Within DFT-r2SCAN, Tb3ScS6 (C2/m) is found to have a formation energy of -2.4 eV/atom. melilite-type MgBa2Ge2O7 was studied in r2SCANh, where its theoretical least direct gap equals 5.45 eV, its density equals 4.75 g/cm³ and its energy above competing phases equals -17 meV/atom.